low-cristobalite SiO<sub>2</sub>(101) (single-silanol coverage: 4.9 nm⁻²), band of the antisymmetric Ti-Cl stretch of Cl bonded to Ti (mixed with the bend of OH bonded to Hf and Ti; skeletal bend at Ti bonded to three Cl and two O; the lower in wavenumber of 2 such; one mode per cell) at the reacting site after the step Hf-O-H* + TiCl4 → Hf-O-TiCl3* + HCl (earlier: HfCl4 binds at O-H and loses Cl as HCl, then H2O replaces the grafted group's Cl with OH, releasing HCl (three times)), cell covering 1.6 square nanometres by DFT (PBEsol) (remark: the product may have lower forms) → mean bond length ⟨r⟩ of the stretching bonds 2.191 Å
clean Mo(110), band of the symmetric Mo-O stretch of O bonded to three Mo (one mode per cell) at the reacting site after the step OH* → O* + H* (earlier: OH is adsorbed alone), cell covering 1.1 square nanometres by rev-vdW-DF2 (remark: the product may have lower forms) → mean bond length ⟨r⟩ of the stretching bonds 2.057 Å
InGaZnO<sub>4</sub> (amorphous, surface OH: 6.9 nm⁻²), band of the Si-H stretch of SiH2 bonded to N and O (the higher in wavenumber of 2 such; one mode per cell) at the reacting site before the step O-SiH2(NEt2)* + H2O → O-SiH2(OH)* + HNEt2 (earlier: SiH2(NEt2)2 binds at O-H and loses NEt2 as HNEt2), cell covering 1.2 square nanometres by r²SCAN+rVV10 (remark: one small patch, and a learned potential made the glass) → mean bond length ⟨r⟩ of the stretching bonds 1.485 Å, Cartesian interatomic force constant along the bond 15.9 eV/Å²
a-HfO<sub>2</sub> (6.7 F/nm²), band of the symmetric Hf-F stretch of F bonded to two Hf (one mode per cell), cell covering 1.2 square nanometres by rev-vdW-DF2 (remark: one small patch, and a learned potential made the glass) → mean bond length ⟨r⟩ of the stretching bonds 2.125 Å
β-Si<sub>3</sub>N<sub>4</sub>(0001) (NH<sub>2</sub>: 6.0 nm⁻², NH: 6.0 nm⁻²), band of the symmetric C-H stretch of CH2 bonded to two C (one mode per cell) at the reacting site after the step N-H* + Ru(EtCp)(dmpd) → N-Ru(EtCp)* + Hdmpd (dmpd = 2,4-dimethylpentadienyl), cell covering 1.5 square nanometres by r²SCAN+rVV10 (remark: the product may have lower forms) → mean bond length ⟨r⟩ of the stretching bonds 1.099 Å, Cartesian interatomic force constant along the bond 28.0 eV/Å²
OH/H-terminated Ge(100)-(2×1) (one of each per dimer, all OH on the same side of the dimer row), band of the Hf-N stretch of N bonded to two C and Hf (mixed with the rock of CH3 bonded to C; the highest in wavenumber of 3 such; one mode per cell) at the reacting site after the step O-H* + Hf(NEtMe)4 → O-Hf(NEtMe)3* + HNEtMe, cell covering 1.3 square nanometres by rev-vdW-DF2 (remark: the product may have lower forms) → mean bond length ⟨r⟩ of the stretching bonds 2.022 Å
clean Ru(0001), band of the Ru-O stretch of O bonded to C and Ru (2 modes per cell) at the reacting site before the step W(CO)5* → W(CO)4* + CO* (earlier: W(CO)6 dissociates at its bond to CO), cell covering 1.0 square nanometres by DFT (PBEsol) → mean bond length ⟨r⟩ of the stretching bonds 2.154 Å
otherwise H-passivated (111) surface of Si, band of the antisymmetric Si-H stretch of SiH2 bonded to Cl and Si (one mode per cell) at the reacting site after the step SiH2Cl2(g) → SiH2Cl* + Cl* (at two neighbouring top atoms (bare Si and bare Si)), cell covering 1.2 square nanometres by r²SCAN+rVV10 (remark: the product may have lower forms) → mean bond length ⟨r⟩ of the stretching bonds 1.482 Å, Cartesian interatomic force constant along the bond 17.0 eV/Å²
sphalerite-type ZnS(110) with a 2:1 mix of molecular and dissociated (SH + H) H<sub>2</sub>S, totaling one molecule per surface Zn, band of the antisymmetric S-H stretch of hydrogen-bonded SH2 bonded to Zn (one mode per cell) at the reacting site after the step S-H* + MoO2Cl2 → S-MoO2Cl* + HCl, cell covering 1.2 square nanometres by DFT (PBEsol) (remark: the product may have lower forms) → mean bond length ⟨r⟩ of the stretching bonds 1.397 Å